Simulation summary

[DFT-PBE] HfZrN₂F₂ [P4̄m2, #115], uniaxially strained by +2% along [110]: energy relative to the unstrained cell = 4.909 meV/atom, uniaxial stress, positive in tension = 7.840 GPa
[MACE-MPA-0 (machine-learned potential)] WSiC₂ [I4̄2d, #122], ε_biax = -1% in the (001) plane: energy relative to the unstrained cell = 1.629 meV/atom, mean in-plane stress, positive in tension = -2.220 GPa
[SevenNet-0 (machine-learned potential)] MnSiO₄ [Cmmm, #65], (001) in-plane biaxial strain of +1%, no out-of-plane cell relaxation: energy relative to the unstrained cell = 2.594 meV/atom, mean in-plane stress, positive in tension = 4.552 GPa
[PET-OMat-S (machine-learned potential)] RuNiAl₄ [I4/mmm, #139], (001) in-plane biaxial strain of -1.5%, no out-of-plane cell relaxation: energy relative to the unstrained cell = 6.566 meV/atom, mean in-plane stress, positive in tension = -4.467 GPa
[DFT-PBEsol] Li₂TaNbO₆ [R3, #146], uniaxially strained by -2.25% along [0001]: energy relative to the unstrained cell = 3.674 meV/atom, uniaxial stress, positive in tension = -4.767 GPa
[vdW-DF-C09] hexagonal YAlO₃ [P6₃/mmc, #194], ε_biax = +4.5% in the (112̄0) plane: energy relative to the unstrained cell = 40.74 meV/atom, mean in-plane stress, positive in tension = 12.16 GPa
[DFT-r2SCAN] BaSrZr₂O₆ [Cmcm, #63], ε_biax = -1.6% in the (001) plane: energy relative to the unstrained cell = 7.576 meV/atom, mean in-plane stress, positive in tension = -5.048 GPa
[PET-OMAD-S (machine-learned potential)] Sc₂InGaO₆ [R3, #146], uniaxially strained by +1.5% along [11̄00]: energy relative to the unstrained cell = 1.483 meV/atom, uniaxial stress, positive in tension = 2.856 GPa
[PET-MAD-S 1.6 (machine-learned potential)] layered α-LiAlO₂, ε_biax = +0.5% in the (112̄0) plane: energy relative to the unstrained cell = 0.454 meV/atom, mean in-plane stress, positive in tension = 1.802 GPa
[DFT-PBEsol] monoclinic AlNbO₄, +3.6% shear, axes [001] and [010]: energy relative to the unstrained cell = 3.289 meV/atom, shear stress = 2.505 GPa
[DFT-PBEsol] InGaAl2N4 [Pm], +1.5% uniaxial strain along [100], other dimensions held: energy relative to the unstrained cell = 2.731 meV/atom, uniaxial stress, positive in tension = 5.076 GPa
[MACE-MPA-0 (machine-learned potential)] Eu2STe [P4/mmm], -2% uniaxial strain along [001]: energy relative to the unstrained cell = 4.132 meV/atom, uniaxial stress, positive in tension = -2.256 GPa
[PET-MAD-S 1.6 (machine-learned potential)] Ag5In4Sn [Cm], -2% biaxial strain in the (010) plane: energy relative to the unstrained cell = 3.018 meV/atom, mean in-plane stress, positive in tension = -1.107 GPa
[MACE-MPA-0 (machine-learned potential)] GeSi3 [P3m1], +1.6% uniaxial strain along [0001]: energy relative to the unstrained cell = 2.974 meV/atom, uniaxial stress, positive in tension = 2.795 GPa
[PBE+D3(BJ)] NbWMo₂S₈ [Pmm2, #25], [100] axis strained by -3%, remaining dimensions unchanged: energy relative to the unstrained cell = 12.41 meV/atom, uniaxial stress, positive in tension = -7.533 GPa
[PET-MAD-S 1.6+D3(BJ) (machine-learned potential)] zinc blende SnSi, (111) in-plane biaxial strain of -4.5%, no out-of-plane cell relaxation: energy relative to the unstrained cell = 53.96 meV/atom, mean in-plane stress, positive in tension = -7.889 GPa
[DFT-PBE] In [I4/mmm], +3.6% biaxial strain in the (001) plane, other dimensions held (remark: doubtful): energy relative to the unstrained cell = 15.11 meV/atom
[DFT-PBEsol] ScGe₂NbO₆ [Amm2, #38], ε_biax = -2% in the (001) plane: energy relative to the unstrained cell = 6.966 meV/atom, mean in-plane stress, positive in tension = -4.215 GPa
[DFT-PBEsol] Sc₃Al₂N₅ [R3̄m, #166], ε_biax = -1.2% in the (0001) plane: energy relative to the unstrained cell = 5.279 meV/atom, mean in-plane stress, positive in tension = -6.931 GPa
[PET-MAD-S 1.6 (machine-learned potential)] Nb₃TiN₄ [P6̄m2, #187], ε_biax = -2% in the (0001) plane: energy relative to the unstrained cell = 15.92 meV/atom, mean in-plane stress, positive in tension = -12.46 GPa
[DFT-PBEsol] MgCdTe₂ [P4̄m2, #115], uniaxially strained by +2.4% along [001]: energy relative to the unstrained cell = 1.281 meV/atom, uniaxial stress, positive in tension = 0.548 GPa
[DFT-PBE] Al₃GaSb₄ [P4̄3m, #215], ε_biax = -1% in the (001) plane: energy relative to the unstrained cell = 1.540 meV/atom, mean in-plane stress, positive in tension = -0.825 GPa
[DFT (LDA)] TaNbVN₃ [P3m1, #156], uniaxially strained by +3% along [0001]: energy relative to the unstrained cell = 20.81 meV/atom, uniaxial stress, positive in tension = 23.23 GPa
[DFT-PBEsol] Bi₄P₂Te₅Se [P3m1, #156], (101̄0) in-plane biaxial strain of +2%, no out-of-plane cell relaxation: energy relative to the unstrained cell = 7.169 meV/atom, mean in-plane stress, positive in tension = 1.839 GPa